Calculated properties

Q: What does HSE06 give for the complex formed by an Al substitutional and a B substitutional in cubic diamond (C) (charge -1, spin 1/2, about C3v symmetry, nucleus: C with 4 C at 1.52 to 1.55 Å, 2.28 Å from the atom with the most spin, mean of 3 alike)?
A: The isotropic HFCC for ¹³C is 39.2 MHz, the dipolar part of the ¹³C hyperfine interaction, (A∥ − A_iso)/2 is 4.69 MHz, the spin-up minus spin-down electron count in the atom's Voronoi cell is 0.040 electrons, the spin-up minus spin-down s occupation in the atom's PAW sphere is 0.006 electrons and the site-projected net spin of p character (PAW sphere) is 0.021 electrons.